Computed values

Crystal & Space group & System & Functional & Result & expt. \\
\hline
Co6Al19 & C2/m & interstitial S & r2SCAN & binding energy of a single interstitial S atom 0.01 eV; excess volume of the cell with one added S atom over the pristine cell 9.0 Å^3; change in total cell magnetisation on addition of one sulfur atom 0.00 μB & - \\
hexagonal Cs2 Ge3 O9 Sn1 & P63/m & - & HSE06 & formation energy -1.8 eV per atom & - \\
tetragonal La1 Pt2 Zn4 & P42/mnm & (310) slab & r2SCAN & E_surf 1.2 J m⁻² & - \\
zinc-blende GaP & F-43m & - & HSE06 & theoretical smallest direct band-gap energy Eg,dir 2.87 eV & smallest direct gap = 2.78 eV (zincblende, 300 K, at zone centre) \\
monoclinic Hg3 S2 Se1 & Cc & (22-1) slab & r²SCAN+rVV10 & E_surf 0.4 J m⁻² & - \\
monoclinic Ni1 Rb2 Se4 Ta1 & C2/c & - & r²SCAN+rVV10 & volume per atom 30 A^3/atom & - \\
Sr5YO6 & C2/m & - & r2SCAN & formation energy -3.0 eV per atom & - \\
Ga4GeAs2Se & I-42m & - & DD-r²SCANH with spin-orbit coupling & theoretical band gap 1.3 eV & - \\
hexagonal In2 Mg1 N2 & P63/mmc & - & HSE06 & theoretical smallest direct band-gap energy Eg,dir 1.21 eV & - \\
hcp Co & P63/mmc & (0001) slab, slab: large & RPBE & DFT (RPBE) adsorption energy for H* -0.41 eV; DFT (RPBE) adsorption energy for S* -1.596 eV; DFT-RPBE ΔΔE_ads(H − S) 1.19 eV & - \\
monoclinic Bi1 In1 S2 & P21/m & - & r²SCAN+rVV10 & magnetic moment per atom 0.0 μB/atom & - \\
cubic Co1 Fe64 Si63 & Pm-3m & - & r2SCAN & ρ 6.92 g/cm3; formation energy with respect to competing phases 14 meV/atom; cohesive energy per atom 4.93 eV per atom; DOS at EF 0.09 per eV per atom & - \\